{"formula": "rhombohedral BaK2Mo2O8", "sg": "R-3m, rhombohedral", "xc": "r2SCAN meta-GGA", "formation enthalpy [eV per atom]": -2.5}
{"formula": "tetragonal LiO4SiSm", "sg": "I-4, tetragonal", "xc": "r2SCAN meta-GGA", "formation enthalpy [eV per atom]": -3.2}
{"formula": "cubic MgTe3", "sg": "Im-3m, cubic", "xc": "r2SCAN+rVV10", "total magnetic moment per atom [μ_B/atom]": 0.0}
{"formula": "tetragonal Hf3O8Th", "sg": "P-42m, tetragonal", "xc": "r2SCAN with independent particles and HSE06's gap", "Abbe number": 49.0}
{"formula": "tetragonal BaCoRuSb2", "sg": "I-4m2, tetragonal", "xc": "GGA-PBEsol", "formation enthalpy [eV per atom]": -0.4}
{"formula": "monoclinic silver antimony sulfide", "sg": "C2/c, monoclinic", "xc": "r2SCAN+rVV10", "total magnetic moment per atom [μ_B/atom]": 0.0}
{"formula": "rhombohedral BrHHg2Sb2", "sg": "R3m, rhombohedral", "xc": "r2SCAN with spin-orbit coupling", "r²SCAN spin-splitting energy ΔE at the VBM [meV]": 117, "conduction-band-edge spin splitting calculated with r²SCAN [meV]": 86, "valley splitting at the valence band maximum (r2SCAN) [meV]": 117}
{"formula": "BaI2", "sg": "P4/nmm", "xc": "the Bethe-Salpeter equation (on r2SCAN's bands)", "E_b^BSE (lowest singlet exciton) [eV]": 0.395, "energy of the lowest singlet exciton relative to the lowest triplet [meV]": 31.8}